Computed values

We ran HSE06 on ordered Mg0.5Hg0.5Se (0 1 0) (space group Cm) (slab thickness = 4.3 Å) and found that its EA is 3.63 eV. We ran PBEsol+D3(BJ) on a 2D form of BiSbSeTe2 (space group R3m) (1 ML) (remark: doubtful) and found that its EA is 5.00 eV.